{"formula": "α-silver metavanadate", "sg": "C2/c, monoclinic", "xc": "DFT-r2SCAN", "B_0 [GPa]": 42}